DFT results

According to PET-OMat-S+D3(BJ) (machine-learned potential), substitutional Sb (Sb_Se) in Se (P3_121) (1 in every 27 substituted) has an energy of substitution of 0.09 eV. According to GGA-PBE, a Sb dopant on a Se site (Sb_Se) in Rb5CuSe3 (P31m) (1 in every 9 substituted) has an energy of substitution of 2.22 eV. According to LDA, a P dopant on a Te site (P_Te) (next to 3 Mo) in ordered W0.5Mo0.5STe (P3m1) (1 in every 8 substituted) (remark: doubtful: it includes the strain energy of another functional's geometry) has an energy of substitution of 0.21 eV. According to AM05, a Te dopant on a Br site (Te_Br) in rocksalt NaBr (1 in every 16 substituted) (remark: doubtful: it includes the strain energy of another functional's geometry) has an energy of substitution of 3.43 eV.